Computed values

## CH₃C(CH₃)NCCH₂* on NiSi(010) (Ni/Si termination, cell with b < a < c)
rev-vdW-DF2 results
net atoms-in-molecules (AIM) charge of the adsorbate: -1.75 e
ΔΦ (after minus before adsorption) at one adsorbate per 1.16 nm²: -0.32 eV
maximum harmonic vibrational wavenumber of the adsorbate: 3008 cm-1

## gaseous GaCl2(NiPr2), name: dichloro(diisopropylamido)gallium
B2GP-PLYP-D3(BJ)//ωB97X-D3(BJ) results
remark: not checked against measurements; the ion is at best metastable
first adiabatic ionization energy: 7.89 eV

## interstitial H in amorphous InGaZnO₄ (cooling rate of 270 × 10¹² K/s), sample mean
r2SCAN + transition-state theory results
remark: a learned potential made the glass; the activation energy is too high, to judge by measurements
log10 D_eff [cm²/s] (T = 100 °C, E_F = CBM, trapping at q = -1): -18.3

## splitting of surface-bound SiH₂I₂ into adsorbed SiHI₂ and one hydrogen adatom on the silicon-terminated (110) face of Mo₃Si precovered with 8.9 chlorine atoms per square nanometer, lateral cell area: 1.35 nm²
harmonic transition-state theory on r2SCAN+rVV10//rev-vdW-DF2 results
remark: the same calculation in rev-vdW-DF2 missed its lab check on clean surfaces' barriers; the surface itself rearranges; the barrier may be too high, as the path starts above the reactants' lowest state; the layer rearranges into a higher form than its reference, and a lower one may exist
log10(k_rev/s⁻¹) at 300 °C, per site at unit coverages: -4.3

## hexagonal B₂Nb (space group P6/mmm), Clᵢ diffusion, along [001], the fastest diffusion direction, p(HCl) = p(H₂) = 1 bar, assuming a dilute solution and no compound formation
r2SCAN+rVV10 + harmonic transition-state theory on rescaled r2SCAN geometries and vibrations results
remark: not checked against measurements; the real crystal is probably full of vacancies, unlike this ideal one; the small cell strains the interstitial, raising its energy; the small cell strains the saddle, raising its energy
common logarithm of the permeability coefficient in atoms per metre per second at 100 °C: -157.3
common logarithm of the permeability coefficient in atoms per metre per second at 400 °C: -79.6
common logarithm of the permeability coefficient in atoms per metre per second at 800 °C: -43.5

## N3≡Ga• + OH near the polar-face Si₃N₄/Al₀.₂₅Ga₀.₇₅N interface, in Al₀.₂₅Ga₀.₇₅N, 0.6 Å from the metal-polar Al₀.₂₅Ga₀.₇₅N(0001)/Si₃N₄ interface (no. 1)
DFT-HSE06 results
remark: one site in one model; the passivant also bonds to other atoms; its depth differs with its charge
total spin magnetic moment (q = +2): 0.00 μ_B

## tetragonal rutile O₂Sn, silver at the tin position, charge state 0, total spin 1/2, point group close to C2h
r2SCAN on HSE06 geometries results
sum of Ag atomic spin populations: 0.34 electrons
sum of O atomic spin populations: 0.65 electrons
sum of Sn atomic spin populations: 0.00 electrons

## hexagonal CW (space group P6̄m2), N bound to the C vacancy, N coordination: 6 W + 2 C
DFT-r2SCAN results
remark: not checked against measurements
binding energy E_b between the vacancy and the N interstitial (zero-point vibrations omitted, positive if binding is favourable): 7.58 eV
vacancy trapping energy of interstitial nitrogen with zero-point correction (positive when trapping is favorable): 7.64 eV

## a-GaZnO (Ga:Zn = 2:1), nearest metal to an H on metal at an O vacancy holding two H (charge 0)
LAK on r2SCAN geometries results
remark: such values missed their lab check; a learned potential made the glass
magnitude of the ⁷¹Ga quadrupole coupling constant C_Q, averaged over 15 sites where the metal is Ga: 19.7 MHz
minimum absolute ⁷¹Ga quadrupolar coupling constant C_Q among 15 sites where that atom is Ga: 7.2 MHz
largest magnitude of the ⁷¹Ga quadrupole coupling constant C_Q over 15 sites where the metal is Ga: 34.3 MHz
site-to-site variation (1σ) in the magnitude of the ⁷¹Ga nuclear quadrupole coupling constant C_Q among 15 gallium sites: 6.8 MHz

## amorphous In-Ga-Zn-O (In:Ga:Zn = 2:1:2), O atom (bonded to 1 Ga and 3 Zn; 3.50 Å from the defect) at interstitial H (charge +1; as a hydroxyl; nearest metals Zn at 2.5 Å, Zn at 2.6 Å, In at 2.8 Å, In at 2.8 Å and In at 3.2 Å)
LAK on r2SCAN geometries results
remark: such values missed their lab check; a learned potential made the glass; includes a lasting rearrangement of the glass
C_Q(¹⁷O): 3.77 MHz

## reaction AlH3(N(CH3)3)* → AlH3* + N(CH3)3* on Al-terminated RuAl(100) precovered with 2.5 acac per nm², 1.61 nm² cell, acac: acetylacetonate
RPBE//rev-vdW-DF2 results
remark: the barrier may be too high, as the path starts above the reactants' lowest state; the clean surface's cell may differ in width
E_TS(covered) − E_TS(clean), both relative to the gas phase: 1.50 eV

## (111) facet of SrF₂, top Sr atom (originally bonded to 7 F) carrying 2 dmae (the surface has 2 F fewer; dmae = 2-dimethylaminoethoxide), A = 1.29 nm² per surface cell
r2SCAN+rVV10 results
remark: crowded by its periodic images
Bader charge on Sr: 1.70 e
total ligand charge from Bader analysis: -1.63 e
Sr atom outward displacement: 0.00 Å
d_min(Sr–surface): 2.48 Å
number of remaining Sr–surface bonds: 5

## hexagonal CMo (space group P6̄m2), vacancy-mediated tin diffusion, on the C sublattice, in a pair with one C vacancy
RPBE on r2SCAN geometries results
remark: not checked against measurements; an upper bound; activation energies built on it missed their lab check
in-plane migration barrier, (001) plane: 2.69 eV
upper bound on the migration barrier for three-dimensional diffusion: 4.42 eV
energy of the highest solute–vacancy exchange transition state above the lowest-energy solute–vacancy pair: 2.63 eV

## amorphous form of Ga₂O₃, O atom (bonded to 4 Ga; 3.47 Å from the defect) at an O vacancy (charge 0; the missing O was bonded to 3 Ga; nearest metals Ga at 1.4 Å, Ga at 1.8 Å, Ga at 2.2 Å, Ga at 2.8 Å and Ga at 3.0 Å)
DFT-r2SCAN results
remark: not checked against measurements; a learned potential made the glass; with the core hole its sign may differ
O 1s BE shift (initial state only) vs. mean O BE of the defect-free film: -0.07 eV
change in the atom's initial-state O 1s binding energy on introducing the defect: 0.04 eV

## gas-phase dissociative ionization e⁻ + Zr(SiH3)(NMe2)3 → Zr(SiH3)(NMe2)2 + NMe2⁺ (rearranged) + 2 e⁻
r2SCAN-D4//ωB97X-D3(BJ) results
remark: not checked against measurements
0 K thermochemical threshold energy: 9.77 eV

## amorphous In-Ga-Zn-O (In:Ga:Zn = 1:2:1), O atom (neighbours Ga at 2.00 Å (which has 6 O), Zn at 2.02 Å (4 O), In at 2.19 Å (6 O), In at 2.19 Å (5 O)), pristine structure from quench run 8
r2SCAN ΔSCF results
remark: not checked against measurements; a learned potential made the glass
O 1s core-level shift (CLS) from the mean O binding energy in the pristine film: -0.24 eV

## bare CoSi2(111), ending in a Si-Co-Si trilayer, surface Co atom (bonded to 7 Si, and to C of the adsorbate; 0.5 Å below the adsorbate-free surface's top heavy atom) beside intact adsorbed Co2(CO)8, coverage 0.91 per nm²
r2SCAN+rVV10 results
remark: at best metastable, as a reacted form is lower
min. Co-Si bond distance: 2.28 Å
largest bond length d(Co–Si): 2.42 Å
substrate–adsorbate bond distance d(Co–C): 1.84 Å

## the reaction RhCl(PF3)2* → Rh(PF3)2* + Cl* on Rh(111) precovered with 11.4 Al per nm², 1.57 nm² cell
harmonic transition-state theory on RPBE//rev-vdW-DF2 results
remark: the surface itself rearranges; the layer rearranges into a lower form than its reference; an adsorbed state may be short-lived; it may split as it lands; counts from the reactant's rearranged layer; the top may be too high, as its layer is in a higher form than the reactant's; the search may have missed a lower arrangement of the layer; may be too fast, as any rise to the separated fragments isn't counted
log10(k_1/s⁻¹), forward step, T = 200 °C: 12.8
log10(k_1/s⁻¹), forward step, T = 300 °C: 12.8
log10(k_1/s⁻¹), forward step, T = 400 °C: 12.7

## zinc-blende GaP (space group F-43m), Si on Ga's site next to Te on P's site, charge +1, spin 1/2, about C3v symmetry, nucleus: P with 1 Si at 2.24 Å and 3 Ga at 2.37 to 2.39 Å, 2.24 Å from the atom with the most spin, mean of 3 alike
DD-PBE0 on HSE06 geometries results
remark: this charge is never the stable one; the isotropic part lacks core polarization
isotropic ³¹P hyperfine coupling constant: 202 MHz
anisotropic part of the ³¹P hyperfine tensor, (A∥ − a_iso)/2: 5.91 MHz

## bare GaN(10-10), ordered monolayer of the phosphonic acid C2H7O3P (R-PO(OH)2 → RPO3H* + H*, R = ethyl, H* on a surface anion)
r2SCAN+rVV10 on rev-vdW-DF2 geometries results
remark: this kind of calculation missed its lab check; at one density or more, protons moved, so the layer isn't quite the equation's product
SAM packing density with the lowest energy per adsorbate (2.43 vs 3.04 vs 4.06): 3.04 molecules/nm²

## O vacancy with added 2 H near the interface of Hf0.5Zr0.5O2/SiO2 on Si(001), 0.1 Å into the amorphous SiO2 from interface 2, the first interface of SiO2 with Hf0.5Zr0.5O2
DFT-HSE06 results
remark: one site in one model
total spin magnetic moment (q = +2): 0.00 μ_B

## the aqueous cleavage of the Ge-H bond of GeH3-H by OH⁻ with N(CH3)4⁺, 3 further explicit waters, etchant at 1 mol/L, its parts already together, associative path
PBE0-D3(BJ)/SMD//B3LYP-D4 results
remark: this method missed its lab check; a structure keeps a stray imaginary mode
Gibbs free energy of TS3 (H transfer) relative to the separated reactants at 25 °C: 103.4 kJ/mol

## a Ga dangling bond (backed by three N) near the interface of SiO2 on the polar faces of GaN, 0.7 Å into the GaN from interface 1, the Ga face, (0001), of GaN against SiO2, total charge 0, reaction: Ga• + HCl → Ga-Cl + H
r2SCAN+rVV10 results
remark: one path at one site in one model; an end point may not be fully relaxed; not checked against measurements
reaction energy from isolated reactants to isolated products: 0.54 eV

## monoclinic HfO₂(001) sandwiched between TaN(001) electrodes, interstitial H (1.8 Å into the monoclinic HfO2(001) from the electrode's outer plane; nearest its centre are H at 0.0 Å, Ta at 1.9 Å and Hf at 2.0 Å) in a stack
PBEsol on r2SCAN geometries results
remark: atoms' shifts narrowly missed their lab check; one small model of the interface; the stack has a lower, rebuilt form
Ta 4f ΔBE due to the defect (initial state, single atom, r = 3.5 Å from the defect centre): 0.08 eV
initial-state Ta 4f core-level shift (CLS) in binding energy due to the defect for a single atom at 3.6 Å from its centre (lower in value of 2 inequivalent sites there): 0.04 eV
initial-state ΔBE(Ta 4f) due to the defect (single atom, higher ΔBE of 2 site types 3.6 Å from defect center): 0.11 eV
O 1s ΔBE due to the defect (initial state, single atom, r = 3.6 Å from the defect centre): 0.22 eV